{"formula": "corundum-type indium(III) oxide", "sg": "R-3c", "case": "(11-20) surface, t_film = 8.3 Å", "xc": "r2SCAN+rVV10", "γ_surf [J m⁻²]": 1.72}
{"formula": "ScTi2Ga4", "sg": "I4/mmm", "case": "(101) surface, t_film = 8.3 Å", "xc": "DFT-PBEsol", "mean density of states in a window of roughly ±0.2 eV centred on EF [states/eV per atom]": 0.910}